Relaxed structures from a DFT study of the reaction AlCl3 → AlCl2* + Cl* (dissociative adsorption) on bare Co(0001)

They can include metastable forms and reference structures, such as a clean host or a free molecule. Learned potentials proposed many of the starting structures, and made any amorphous part.

A slab (AlCl3Co64, net moment 114.9 μB), relaxed in r2SCAN+rVV10 with the first 32 atoms held:
68
Lattice="9.8533 0 0 -4.9267 8.5332 0 0 0 22.5" pbc="T T F"
Co 0 1.422 6
Co 2.463 1.422 6
Co 4.927 1.422 6
Co 7.39 1.422 6
Co -1.232 3.555 6
Co 1.232 3.555 6
Co 3.695 3.555 6
Co 6.158 3.555 6
Co -2.463 5.689 6
Co 0 5.689 6
Co 2.463 5.689 6
Co 4.927 5.689 6
Co -3.695 7.822 6
Co -1.232 7.822 6
Co 1.232 7.822 6
Co 3.695 7.822 6
Co 1.232 0.711 8.001
Co 3.695 0.711 8.001
Co 6.158 0.711 8.001
Co 8.622 0.711 8.001
Co 0 2.844 8.001
Co 2.463 2.844 8.001
Co 4.927 2.844 8.001
Co 7.39 2.844 8.001
Co -1.232 4.978 8.001
Co 1.232 4.978 8.001
Co 3.695 4.978 8.001
Co 6.158 4.978 8.001
Co -2.463 7.111 8.001
Co 0 7.111 8.001
Co 2.463 7.111 8.001
Co 4.927 7.111 8.001
Co -3.715 7.816 10.049
Co -1.216 7.836 10.026
Co 1.234 7.824 10.043
Co -0.003 1.438 10.074
Co 2.461 1.416 10.052
Co 4.915 1.427 10.061
Co 7.386 1.434 10.059
Co -1.233 3.55 10.103
Co 1.215 3.55 10.066
Co 3.688 3.569 10.057
Co 6.162 3.565 10.088
Co -2.471 5.669 10.057
Co -0.017 5.684 10.068
Co 2.465 5.685 10.065
Co 4.928 5.687 10.105
Co 3.696 7.82 10.066
Co -2.412 7.123 11.913
Co 1.218 0.703 12.013
Co 3.661 0.697 12.015
Co 6.147 0.717 11.969
Co 8.616 0.695 11.969
Co 2.46 2.831 11.961
Co 4.912 2.823 11.965
Co 7.349 2.822 12.047
Co 1.245 4.989 11.962
Co 3.669 4.965 12.047
Co 6.156 4.999 12.048
Co -0.007 7.118 11.973
Co 2.427 7.128 11.967
Co 0.04 2.817 12.062
Co -1.239 5.034 12.067
Co 4.903 7.161 12.068
Cl -1.242 3.54 13.873
Al -3.328 7.602 13.971
Cl 4.941 5.68 14.083
Cl -3.052 8.037 15.991

A slab (AlCl3Co64, net moment 115.1 μB), relaxed in r2SCAN+rVV10 with the first 32 atoms held:
68
Lattice="9.8533 0 0 -4.9267 8.5332 0 0 0 22.5" pbc="T T F"
Co 0 1.422 6
Co 2.463 1.422 6
Co 4.927 1.422 6
Co 7.39 1.422 6
Co -1.232 3.555 6
Co 1.232 3.555 6
Co 3.695 3.555 6
Co 6.158 3.555 6
Co -2.463 5.689 6
Co 0 5.689 6
Co 2.463 5.689 6
Co 4.927 5.689 6
Co -3.695 7.822 6
Co -1.232 7.822 6
Co 1.232 7.822 6
Co 3.695 7.822 6
Co 1.232 0.711 8.001
Co 3.695 0.711 8.001
Co 6.158 0.711 8.001
Co 8.622 0.711 8.001
Co 0 2.844 8.001
Co 2.463 2.844 8.001
Co 4.927 2.844 8.001
Co 7.39 2.844 8.001
Co -1.232 4.978 8.001
Co 1.232 4.978 8.001
Co 3.695 4.978 8.001
Co 6.158 4.978 8.001
Co -2.463 7.111 8.001
Co 0 7.111 8.001
Co 2.463 7.111 8.001
Co 4.927 7.111 8.001
Co 4.922 1.425 10.048
Co 0.004 1.424 10.068
Co 2.452 1.42 10.069
Co 7.387 1.429 10.053
Co -1.234 3.56 10.057
Co 1.226 3.559 10.054
Co 3.691 3.566 10.069
Co 6.159 3.561 10.063
Co -2.478 5.698 10.078
Co -0.005 5.688 10.056
Co 2.464 5.685 10.068
Co 4.918 5.688 10.088
Co -3.699 7.83 10.088
Co -1.235 7.819 10.063
Co 1.224 7.821 10.053
Co 3.691 7.824 10.053
Co 3.712 0.721 11.965
Co 6.165 0.708 11.976
Co 8.614 0.721 11.971
Co 4.926 2.824 11.964
Co 7.408 2.845 11.982
Co -0.006 2.851 11.975
Co 2.454 2.85 11.967
Co 6.154 4.938 12.041
Co -1.242 4.983 12.02
Co 1.223 4.98 11.975
Co -2.431 7.136 12.039
Co 0.009 7.095 11.981
Co 2.45 7.113 11.971
Co 4.903 7.124 11.968
Co 1.235 0.721 12.062
Co 3.687 4.97 12.061
Al -2.621 5.784 14.11
Cl 5.021 5.07 14.256
Cl -3.071 8.063 14.258
Cl -1.623 5.199 15.85

A slab (AlCl3Co64, net moment 114.9 μB), relaxed in r2SCAN+rVV10 with the first 32 atoms held:
68
Lattice="9.8533 0 0 -4.9267 8.5332 0 0 0 22.5" pbc="T T F"
Co 0 1.422 6
Co 2.463 1.422 6
Co 4.927 1.422 6
Co 7.39 1.422 6
Co -1.232 3.555 6
Co 1.232 3.555 6
Co 3.695 3.555 6
Co 6.158 3.555 6
Co -2.463 5.689 6
Co 0 5.689 6
Co 2.463 5.689 6
Co 4.927 5.689 6
Co -3.695 7.822 6
Co -1.232 7.822 6
Co 1.232 7.822 6
Co 3.695 7.822 6
Co 1.232 0.711 8.001
Co 3.695 0.711 8.001
Co 6.158 0.711 8.001
Co 8.622 0.711 8.001
Co 0 2.844 8.001
Co 2.463 2.844 8.001
Co 4.927 2.844 8.001
Co 7.39 2.844 8.001
Co -1.232 4.978 8.001
Co 1.232 4.978 8.001
Co 3.695 4.978 8.001
Co 6.158 4.978 8.001
Co -2.463 7.111 8.001
Co 0 7.111 8.001
Co 2.463 7.111 8.001
Co 4.927 7.111 8.001
Co -2.48 5.674 10.042
Co -1.214 7.833 10.03
Co 0.008 1.421 10.099
Co 2.447 1.412 10.073
Co 4.918 1.433 10.056
Co 7.387 1.425 10.052
Co -1.233 3.554 10.055
Co 1.224 3.558 10.052
Co 3.689 3.566 10.066
Co 6.15 3.571 10.084
Co -0.006 5.697 10.055
Co 2.467 5.687 10.063
Co 4.929 5.687 10.105
Co -3.708 7.84 10.065
Co 1.228 7.825 10.059
Co 3.692 7.823 10.063
Co -2.428 7.114 11.911
Co 3.677 0.699 11.987
Co 6.149 0.719 11.977
Co 8.6 0.712 11.986
Co 2.464 2.846 11.965
Co 4.918 2.824 11.981
Co -0.009 2.868 11.978
Co 7.38 2.852 11.977
Co -1.251 4.995 11.975
Co 1.221 4.984 11.967
Co 3.663 4.97 12.049
Co -0.021 7.11 11.995
Co 2.43 7.121 11.965
Co 4.909 7.118 12.006
Co 1.219 0.705 12.123
Co 6.184 4.983 12.094
Cl 4.868 5.777 14.103
Al -3.16 7.38 14.111
Cl 0.684 0.751 14.543
Cl -2.064 6.811 15.808

A slab (AlCl3Co64, net moment 114.8 μB), relaxed in r2SCAN+rVV10 with the first 32 atoms held:
68
Lattice="9.8533 0 0 -4.9267 8.5332 0 0 0 22.5" pbc="T T F"
Co 0 1.422 6
Co 2.463 1.422 6
Co 4.927 1.422 6
Co 7.39 1.422 6
Co -1.232 3.556 6
Co 1.232 3.556 6
Co 3.695 3.556 6
Co 6.158 3.556 6
Co -2.463 5.689 6
Co 0 5.689 6
Co 2.463 5.689 6
Co 4.927 5.689 6
Co -3.695 7.822 6
Co -1.232 7.822 6
Co 1.232 7.822 6
Co 3.695 7.822 6
Co 1.232 0.711 8.001
Co 3.695 0.711 8.001
Co 6.158 0.711 8.001
Co 8.622 0.711 8.001
Co 0 2.844 8.001
Co 2.463 2.844 8.001
Co 4.927 2.844 8.001
Co 7.39 2.844 8.001
Co -1.232 4.978 8.001
Co 1.232 4.978 8.001
Co 3.695 4.978 8.001
Co 6.158 4.978 8.001
Co -2.463 7.111 8.001
Co 0 7.111 8.001
Co 2.463 7.111 8.001
Co 4.927 7.111 8.001
Co 1.228 3.555 10.04
Co -0.013 1.424 10.065
Co 2.467 1.424 10.065
Co 4.915 1.428 10.068
Co 7.393 1.428 10.069
Co -1.238 3.562 10.057
Co 3.692 3.563 10.057
Co 6.154 3.558 10.053
Co -2.467 5.696 10.06
Co -0.008 5.693 10.056
Co 2.463 5.692 10.057
Co 4.921 5.695 10.059
Co -3.699 7.806 10.073
Co -1.232 7.837 10.089
Co 1.227 7.829 10.057
Co 3.686 7.838 10.089
Co 1.228 0.737 11.944
Co 6.155 0.727 11.974
Co -0.004 2.864 11.968
Co 2.46 2.864 11.968
Co 4.934 2.851 11.979
Co 7.375 2.851 11.979
Co -1.243 4.969 11.984
Co 1.228 4.976 11.966
Co 3.7 4.968 11.987
Co 6.155 4.99 12
Co -2.436 7.111 12.03
Co 0.022 7.095 11.983
Co 2.434 7.095 11.983
Co 4.893 7.11 12.025
Co 3.679 0.722 12.064
Co 8.63 0.722 12.066
Al -3.705 6.512 14.07
Cl 4.362 8.017 14.248
Cl -1.918 8.005 14.26
Cl 6.136 5.351 15.81

A slab (AlCl3Co64, net moment 114.7 μB), relaxed in r2SCAN+rVV10 with the first 32 atoms held:
68
Lattice="9.8533 0 0 -4.9267 8.5332 0 0 0 22.5" pbc="T T F"
Co 0 1.422 6
Co 2.463 1.422 6
Co 4.927 1.422 6
Co 7.39 1.422 6
Co -1.232 3.555 6
Co 1.232 3.555 6
Co 3.695 3.555 6
Co 6.158 3.555 6
Co -2.463 5.689 6
Co 0 5.689 6
Co 2.463 5.689 6
Co 4.927 5.689 6
Co -3.695 7.822 6
Co -1.232 7.822 6
Co 1.232 7.822 6
Co 3.695 7.822 6
Co 1.232 0.711 8.001
Co 3.695 0.711 8.001
Co 6.158 0.711 8.001
Co 8.622 0.711 8.001
Co 0 2.844 8.001
Co 2.463 2.844 8.001
Co 4.927 2.844 8.001
Co 7.39 2.844 8.001
Co -1.232 4.978 8.001
Co 1.232 4.978 8.001
Co 3.695 4.978 8.001
Co 6.158 4.978 8.001
Co -2.463 7.111 8.001
Co 0 7.111 8.001
Co 2.463 7.111 8.001
Co 4.927 7.111 8.001
Co -1.231 3.548 10.041
Co 0.003 5.701 10.043
Co -1.225 7.83 10.039
Co -0.011 1.417 10.072
Co 2.459 1.422 10.061
Co 4.926 1.427 10.054
Co 7.39 1.418 10.068
Co 1.23 3.558 10.054
Co 3.69 3.56 10.055
Co 6.153 3.574 10.081
Co -2.486 5.678 10.057
Co 2.467 5.701 10.065
Co 4.938 5.695 10.101
Co -3.716 7.832 10.055
Co 1.23 7.817 10.088
Co 3.688 7.823 10.101
Co -1.209 4.972 11.949
Co -2.458 7.131 11.944
Co 1.256 0.719 11.979
Co 3.688 0.691 11.987
Co 6.131 0.719 11.975
Co 2.452 2.848 11.979
Co 4.923 2.835 11.973
Co -0.005 2.856 11.978
Co 7.403 2.854 11.968
Co 1.214 4.977 11.975
Co 3.681 4.957 11.968
Co -0.033 7.094 12.023
Co 8.619 0.758 12.053
Co 6.164 4.972 12.114
Co 2.417 7.087 12.054
Co 4.976 7.109 12.054
Cl 3.672 7.822 13.866
Al -1.958 5.982 14.029
Cl 6.086 4.859 14.622
Cl -0.902 6.644 15.714

A slab (AlCl3Co64, net moment 115 μB), relaxed in r2SCAN+rVV10 with the first 32 atoms held:
68
Lattice="9.8533 0 0 -4.9267 8.5332 0 0 0 22.5" pbc="T T F"
Co 0 1.422 6
Co 2.463 1.422 6
Co 4.927 1.422 6
Co 7.39 1.422 6
Co -1.232 3.555 6
Co 1.232 3.555 6
Co 3.695 3.555 6
Co 6.158 3.555 6
Co -2.463 5.689 6
Co 0 5.689 6
Co 2.463 5.689 6
Co 4.927 5.689 6
Co -3.695 7.822 6
Co -1.232 7.822 6
Co 1.232 7.822 6
Co 3.695 7.822 6
Co 1.232 0.711 8.001
Co 3.695 0.711 8.001
Co 6.158 0.711 8.001
Co 8.622 0.711 8.001
Co 0 2.844 8.001
Co 2.463 2.844 8.001
Co 4.927 2.844 8.001
Co 7.39 2.844 8.001
Co -1.232 4.978 8.001
Co 1.232 4.978 8.001
Co 3.695 4.978 8.001
Co 6.158 4.978 8.001
Co -2.463 7.111 8.001
Co 0 7.111 8.001
Co 2.463 7.111 8.001
Co 4.927 7.111 8.001
Co -1.237 3.561 10.046
Co -1.235 7.811 10.021
Co -0.012 1.412 10.079
Co 2.454 1.436 10.058
Co 4.929 1.437 10.051
Co 7.401 1.416 10.065
Co 6.138 3.549 10.074
Co 1.236 3.556 10.055
Co 3.699 3.552 10.11
Co -2.471 5.692 10.057
Co -0.009 5.689 10.05
Co 2.468 5.695 10.071
Co 4.915 5.701 10.069
Co -3.706 7.827 10.071
Co 1.235 7.82 10.062
Co 3.692 7.828 10.103
Co 3.707 0.666 11.935
Co 1.264 0.74 12.019
Co 6.125 0.729 11.966
Co 7.384 2.849 11.966
Co -0.011 2.851 11.968
Co -1.242 4.977 11.98
Co 1.201 4.997 11.955
Co 3.691 4.979 12.009
Co 6.174 4.986 11.963
Co -2.459 7.134 11.984
Co -0.008 7.124 11.972
Co 2.423 7.098 12.039
Co 4.972 7.101 12.042
Co 8.621 0.758 12.062
Co 4.937 2.826 12.111
Co 2.396 2.862 12.061
Cl 3.69 7.806 13.869
Al 3.071 1.395 14.003
Cl 3.705 3.692 14.143
Cl 2.759 0.836 15.987

A slab (AlCl3Co64, net moment 114.9 μB), relaxed in r2SCAN+rVV10 with the first 32 atoms held:
68
Lattice="9.8533 0 0 -4.9267 8.5332 0 0 0 22.5" pbc="T T F"
Co 0 1.422 6
Co 2.463 1.422 6
Co 4.927 1.422 6
Co 7.39 1.422 6
Co -1.232 3.555 6
Co 1.232 3.555 6
Co 3.695 3.555 6
Co 6.158 3.555 6
Co -2.463 5.689 6
Co 0 5.689 6
Co 2.463 5.689 6
Co 4.927 5.689 6
Co -3.695 7.822 6
Co -1.232 7.822 6
Co 1.232 7.822 6
Co 3.695 7.822 6
Co 1.232 0.711 8.001
Co 3.695 0.711 8.001
Co 6.158 0.711 8.001
Co 8.622 0.711 8.001
Co 0 2.844 8.001
Co 2.463 2.844 8.001
Co 4.927 2.844 8.001
Co 7.39 2.844 8.001
Co -1.232 4.978 8.001
Co 1.232 4.978 8.001
Co 3.695 4.978 8.001
Co 6.158 4.978 8.001
Co -2.463 7.111 8.001
Co 0 7.111 8.001
Co 2.463 7.111 8.001
Co 4.927 7.111 8.001
Co 4.936 1.437 10.033
Co -1.236 7.819 10.025
Co -0.003 1.411 10.102
Co 2.444 1.419 10.074
Co 7.397 1.42 10.062
Co -1.231 3.563 10.056
Co 1.233 3.559 10.057
Co 3.688 3.559 10.065
Co 6.152 3.564 10.051
Co -2.468 5.688 10.054
Co -0.005 5.697 10.062
Co 2.462 5.7 10.062
Co 4.922 5.71 10.076
Co -3.713 7.838 10.089
Co 1.23 7.821 10.075
Co 3.688 7.822 10.104
Co 3.744 0.699 11.933
Co 6.13 0.732 11.972
Co 8.592 0.742 12.046
Co 2.47 2.844 12.007
Co 4.931 2.84 11.984
Co -0.01 2.861 11.977
Co 7.382 2.854 11.968
Co -1.245 4.995 11.985
Co 1.219 4.982 11.964
Co 3.696 4.959 11.971
Co 6.165 4.985 11.978
Co -2.46 7.112 11.975
Co -0.028 7.125 12.007
Co 2.409 7.083 12.039
Co 1.248 0.746 12.092
Co 4.975 7.086 12.093
Cl 3.619 7.799 13.867
Al -2.064 8.506 14.016
Cl 1.33 1.516 14.508
Cl -1.351 7.633 15.783

A slab (AlCl3Co64, net moment 114.8 μB), relaxed in r2SCAN+rVV10 with the first 32 atoms held:
68
Lattice="9.8533 0 0 -4.9267 8.5332 0 0 0 22.5" pbc="T T F"
Co 0 1.422 6
Co 2.463 1.422 6
Co 4.927 1.422 6
Co 7.39 1.422 6
Co -1.232 3.556 6
Co 1.232 3.556 6
Co 3.695 3.556 6
Co 6.158 3.556 6
Co -2.463 5.689 6
Co 0 5.689 6
Co 2.463 5.689 6
Co 4.927 5.689 6
Co -3.695 7.822 6
Co -1.232 7.822 6
Co 1.232 7.822 6
Co 3.695 7.822 6
Co 1.232 0.711 8.001
Co 3.695 0.711 8.001
Co 6.158 0.711 8.001
Co 8.622 0.711 8.001
Co 0 2.844 8.001
Co 2.463 2.844 8.001
Co 4.927 2.844 8.001
Co 7.39 2.844 8.001
Co -1.232 4.978 8.001
Co 1.232 4.978 8.001
Co 3.695 4.978 8.001
Co 6.158 4.978 8.001
Co -2.463 7.111 8.001
Co 0 7.111 8.001
Co 2.463 7.111 8.001
Co 4.927 7.111 8.001
Co -2.464 5.701 10.035
Co 0.004 5.691 10.045
Co -0.007 1.414 10.063
Co 2.457 1.423 10.056
Co 4.921 1.421 10.056
Co 7.393 1.436 10.105
Co -1.254 3.55 10.073
Co 6.167 3.543 10.063
Co 1.226 3.554 10.052
Co 3.693 3.558 10.058
Co 2.459 5.699 10.073
Co 4.903 5.703 10.052
Co -3.706 7.818 10.081
Co -1.241 7.825 10.06
Co 1.236 7.823 10.067
Co 3.688 7.824 10.099
Co 6.147 4.996 11.933
Co 1.255 0.718 11.972
Co 3.692 0.7 11.978
Co 6.126 0.713 11.973
Co 8.639 0.739 12.037
Co 2.453 2.848 11.979
Co -0.001 2.858 11.973
Co 4.926 2.861 11.983
Co -1.226 4.996 11.967
Co 1.214 4.975 11.979
Co 3.701 4.953 11.977
Co -2.456 7.086 12.011
Co -0.012 7.098 11.976
Co 7.383 2.843 12.131
Co 2.419 7.087 12.058
Co 4.973 7.071 12.069
Cl 3.693 7.815 13.867
Al -2.548 4.701 14.029
Cl 7.296 2.584 14.639
Cl -2.561 5.959 15.707
